r2SCAN+rVV10 predicts that a freestanding polar orthorhombic (Pmn2_1) HfO<sub>2</sub> (110) slab with 5 cation layers (indexed on a 3.4 × 5.1 × 3.8 Å cell, at -3% biaxial strain, bare) (remark: not checked against measurements) has a surface energy (mean of both faces, relative to the equally strained crystal) of 1.46 J/m², an energy relative to the bulk monoclinic (P21/c) phase without strain of 572.1 meV per cation, an energy of the equally strained crystal that it was cut from relative to the bulk monoclinic (P21/c) phase without strain of 172.6 meV per cation and a magnitude of the difference between its faces' vacuum levels of 0.00 eV.
HSE06 on r2SCAN+rVV10 geometries predicts that a Pca2_1 ZrO<sub>2</sub> (100) slab in vacuum (6 cation layers) (polar axis c, with 4 H2O taken up on each face per 26 Å² cell) (remark: the same calculation in r2SCAN+rVV10 missed its lab check) has a surface energy (mean of both faces, relative to the crystal and free H2O at 0 K) of -0.68 J/m² and an energy change from the bare film (per H2O taken up, negative if favorable) of -0.826 eV.
LDA on r2SCAN+rVV10 geometries gives a free-standing (100) film of 6 cation layers cut from antipolar orthorhombic (Pbca) Hf0.5Zr0.5O2 (indexed on a 10.0 × 5.2 × 5.1 Å cell, Hf and Zr in alternate planes, with 1 × (O replaced by NH) on each face per 27 Å² cell) (remark: not checked against measurements) a surface energy (mean of both faces, relative to the crystal and free NH3 and H2O at 0 K) of 2.89 J/m², an energy relative to the bulk monoclinic (P21/c) phase and free NH3 and H2O at 0 K of 823.3 meV per cation, an energy of the crystal that it was cut from relative to the bulk monoclinic (P21/c) phase of 26.8 meV per cation and an energy change from the bare film (per O replaced by NH, taking up NH3 and giving off H2O, negative if favorable) of 1.383 eV.
PBEsol on r2SCAN+rVV10 geometries predicts that a freestanding anatase-phase (I41/amd) TiO<sub>2</sub> nanosheet with (100) faces and 3 cation layers (bare) (remark: not checked against measurements; it may have no barrier to the lower form; only metastable) has a surface energy (mean of both faces) of 0.78 J/m² and a magnitude of the difference between its faces' vacuum levels of 0.00 eV.